DFT results

Task: estimate the DFT-PBEsol result for ZnBiInS₄ (Imma) (remark: without LO-TO splitting).
Answer: highest zone-center phonon frequency 334 cm-1